DFT results

Crystal & Symmetry & measured & Functional & Formation energy [eV/atom] \\
\hline
Ca2FeMoO6 & P-1 & - & r2SCAN+U & -2.54 \\
rhombohedral Hf3N3Y & R-3m & - & DFT-r2SCAN & -1.70 \\
orthorhombic AuRu3Sc & Pmma & - & DFT-r2SCAN & -0.31 \\
tetragonal Al8CoFe4NiPd2 & I4/mmm & - & r2SCAN+rVV10 & -0.48 \\
triclinic As2CaS6Si & P1 & - & DFT-r2SCAN & -0.77 \\
BiScIrO6 & P321 & - & r2SCAN+rVV10 & -1.81 \\
monoclinic Cr2FeLi11O18Ti4 & C2/m & - & r2SCAN+U & -2.65 \\
Ba2MnAlN3 & P-1 & - & DFT-r2SCAN & -0.86 \\
alpha-bismuth(III) telluride & - & formation enthalpy = -77.4 kJ/mol (298 K) & r2SCAN+rVV10 & -0.27 \\
monoclinic LaSbTe3 & P21/m & - & r2SCAN+rVV10 & -1.00 \\
monoclinic CoCuO2Rb & P21 & - & r2SCAN+U & -1.10 \\
triclinic FeN6Ta3 & P-1 & - & DFT-r2SCAN & -0.99 \\
FrNdMgPo3 & Cmcm & - & r2SCAN+rVV10 & -1.21 \\
rhombohedral Ga2GeSi2Te3 & R3m & - & optB86b-vdW & -0.14 \\
tetragonal CIn2 & I4/mmm & - & DFT-r2SCAN & 0.68 \\
hexagonal GaO3Y & P63cm & - & DFT-r2SCAN & -2.99 \\